First-principles data

When Bi substituting for Sn (site 5 of 5) in Sn5Ge3Si4 (space group Pm) (1 in 10) is calculated with LDA (remark: doubtful: it includes the strain energy of another functional's geometry), the energy of substitution is 0.74 eV.
We ran LDA on Fe substituting for Co (site 4 of 5) in Co5Pt7 (space group Cm) (1 in 15) (remark: doubtful: it includes the strain energy of another functional's geometry) and found that its energy of substitution is -0.25 eV.
We ran PET-OMAD-S (machine-learned potential) on a calcium substitutional on barium (Ca_Ba) (4-fold site) in ordered Ba₂.₅Sr₀.₅Mg₂ (space group P4/mmm, tetragonal) (site fraction 1/20) and found that its energy of substitution is 0.06 eV.
When Ta substituting for Nb (site 1 of 2) in NbIr (space group Pmma) (1 in 12) is calculated with TM (remark: doubtful: it includes the strain energy of another functional's geometry), the energy of substitution is -0.10 eV.
We ran HSE06 on a carbon substitutional on nitrogen (C_N) (site 8 of 8) in Hf₂Zr₅TaN₈ (space group P1, triclinic) (site fraction 1/16) and found that its energy of substitution is 1.83 eV.
We ran SevenNet-0 (machine-learned potential) on a sulfur substitutional on nitrogen (S_N) (next to 3 Hf and 3 Zr) in Hf₃ZrC₃N (space group Cm, monoclinic) (site fraction 1/6) and found that its energy of substitution is 1.19 eV.
We ran PBEsol on Zn substituting for Ge (site 2 of 2) in Sr2AuGe3 (space group Fmmm) (1 in 12) and found that its energy of substitution is 0.45 eV.
We ran PBEsol on a tungsten substitutional on zinc (W_Zn) in wurtzite-stannite CZGS (space group Pmn2₁, orthorhombic) (site fraction 1/4) and found that its energy of substitution is 3.21 eV.
We ran r2SCAN on Rb substituting for Cs in CsTlIn2I4 (space group P2/m) (1 in 4) and found that its energy of substitution is 0.00 eV.
When Cu substituting for Pt in BaPtGe3 (space group I4mm) (1 in 5) is calculated with r2SCAN, the energy of substitution is 1.58 eV.
When a tantalum substitutional on titanium (Ta_Ti) in TiMo₂Si₂C₅ (space group R3m, rhombohedral) (site fraction 1/4) is calculated with r2SCAN+SOC, the energy of substitution is 0.48 eV.
We ran PBEsol on Au substituting for Ag in Ca2Ni3AgSb4 (space group P-4m2) (1 in 4) and found that its energy of substitution is -0.24 eV.